NiAl (R-3m) | DFT-HSE06 (remark: doubtful: it includes the strain energy of another functional's geometry) | energy relative to the CsCl-type phase 278.9 meV/atom
TiBi (P6$_{3}$/mmc, #194), NiAs-type before relaxation | RPA@r²SCAN | energy relative to the CsCl-type phase -201.7 meV/atom
FeNi (R-3m, #166) | DFT (LDA) (remark: doubtful: it includes the strain energy of another functional's geometry) | energy relative to the CsCl-type phase -115.3 meV/atom